First-principles data

r2SCAN gives tetragonal Pt9Ga2Sn in No. 123 a reflectivity for light of wavelength 450 nm of 63 %, a reflectivity for light of wavelength 550 nm of 64 %, a reflectivity for light of wavelength 633 nm of 65 % and a reflectivity for light of wavelength 650 nm of 65 %.

r2SCAN gives FePt2 in Cmcm a reflectivity for light of wavelength 450 nm of 64 %, a reflectivity for light of wavelength 550 nm of 63 %, a reflectivity for light of wavelength 633 nm of 64 % and a reflectivity for light of wavelength 650 nm of 64 %.

r2SCAN+rVV10 predicts that Tl3Bi3NpS8 in R-3m has a nearest-neighbour Np–S distance of 2.71 angstrom, a nearest-neighbour Bi–S distance of 2.82 angstrom and a nearest-neighbour Tl–S distance of 3.17 angstrom.

r2SCAN gives elpasolite Cs2NaLaF6 in No. 225 an atomic volume of 19.8 Å³ per atom.

r2SCAN predicts that hexagonal Sc6CuSb2 in No. 189 has a plasma frequency ω_p of 2.17 eV, an rms electron group velocity at E_F of 2.46 ×10⁵ m/s, a ρ·λ of 27.2 ×10⁻¹⁶ Ω m², an ω_p,min of 1.52 eV, a highest plasma frequency ω_p in any direction of 3.08 eV and a ρ_0λ along the best axis of 14.1 ×10⁻¹⁶ Ω m².

r2SCAN+rVV10 predicts that monoclinic LaPdScTe3 in No. 11 has a shear modulus of 23.8 GPa, a modulus of elasticity of 62.6 GPa, a Poisson's ratio of 0.31, a density of 6.88 g/cm³, a bulk modulus of 54.7 GPa and a universal anisotropic index of 1.5.

HSE06 gives trigonal RbPa(PO4)2 in No. 147 a theoretical band gap of 4.50 eV.

r2SCAN predicts that rhombohedral ordered Hf0.75Zr0.25Nb2 in No. 160 has a worst-axis resistivity scaling figure of merit ρ_0 × λ of 9.40 ×10⁻¹⁶ Ω m² and a spin polarization of the current of -8 %.